r2SCAN run on Ti8Ta (I4/mmm), (110) surface, 12.2 Å film finished: mean distance to the nearest neighbour = 2.823 Å, distance between the film's outermost nuclei = 10.06 Å, shortest distance between two atoms = 2.776 Å
PBEsol run on Ba2SrFeO6 (I4/m), (100) surface plane, 8.8 Å thick film finished: mean distance to the nearest neighbour = 2.057 Å, distance between the film's outermost nuclei = 8.245 Å, shortest distance between two atoms = 1.707 Å
r2SCAN run on CaYPt4In2 (P-6m2), (11-20) surface, 6.8 Å film finished: mean distance to the nearest neighbour = 2.754 Å, distance between the film's outermost nuclei = 4.829 Å, shortest distance between two atoms = 2.679 Å
r2SCAN run on Hf4RhPd (Cmmm), (100) surface plane, 9.2 Å thick film finished: mean distance to the nearest neighbour = 2.731 Å, distance between the film's outermost nuclei = 6.889 Å, shortest distance between two atoms = 2.654 Å
r2SCAN run on PdNiSn (P-62m), (10-10) surface plane, 18.4 Å thick film finished: mean distance to the nearest neighbour = 2.585 Å, distance between the film's outermost nuclei = 16.63 Å, shortest distance between two atoms = 2.526 Å
r2SCAN run on Sc2IrO6 (P42/mnm), (001) surface plane, 4.7 Å thick film finished: mean distance to the nearest neighbour = 1.941 Å, distance between the film's outermost nuclei = 2.865 Å, shortest distance between two atoms = 1.913 Å
r2SCAN run on SrCa2Zn2Ga2 (R-3m), (11-20) surface plane, 6.7 Å thick film finished: mean distance to the nearest neighbour = 2.807 Å, distance between the film's outermost nuclei = 5.681 Å, shortest distance between two atoms = 2.528 Å
r2SCAN run on Ba3RhC3N3 (P63/m), (0001) surface, 8.6 Å film finished: mean distance to the nearest neighbour = 1.758 Å, distance between the film's outermost nuclei = 5.836 Å, shortest distance between two atoms = 1.223 Å
r2SCAN run on Cu2InSn (Pmmn), (100) surface plane, 8.2 Å thick film finished: mean distance to the nearest neighbour = 2.571 Å, distance between the film's outermost nuclei = 6.283 Å, shortest distance between two atoms = 2.470 Å
r2SCAN run on Mg3La3Au2In (P-62m), (10-10) surface plane, 6.5 Å thick film finished: mean distance to the nearest neighbour = 2.915 Å, distance between the film's outermost nuclei = 5.382 Å, shortest distance between two atoms = 2.804 Å
r2SCAN run on SrZrPt2 (P4/mmm), (110) surface, 9.6 Å film finished: mean distance to the nearest neighbour = 2.820 Å, distance between the film's outermost nuclei = 8.042 Å, shortest distance between two atoms = 2.675 Å
r2SCAN run on SrPd4Si2 (P42/mnm), (001) surface plane, 5.6 Å thick film finished: mean distance to the nearest neighbour = 2.520 Å, distance between the film's outermost nuclei = 4.398 Å, shortest distance between two atoms = 2.418 Å